compound  symmetry  theory  centre of the most intense infrared absorption band [cm⁻¹]  intensity of the strongest IR band [km/mol]  infrared intensity sum [km/mol]  highest longitudinal-optic (LO) polar mode frequency [cm⁻¹]
Mn2Ti3O8  C2/m  r2SCAN+U and HSE06  226  4351  16571  758